AlGaN (Al content 43.75%)/AlGaN (Al content 37.5%) heterostructure (substrate: GaN(0001)) | HSE06 with spin–orbit coupling (remark: this method failed a lab check: barrier for holes) | hole barrier from the first layer into the second -0.0345 eV
β-Al0.25In0.25Ga1.5O3/β-(In0.125Ga0.875)2O3 heterostructure (substrate: β-(In0.125Ga0.875)2O3(010)) | a dielectric-dependent hybrid with spin–orbit coupling (remark: this method failed a lab check: barrier for holes) | hole barrier from the first layer into the second 0.0416 eV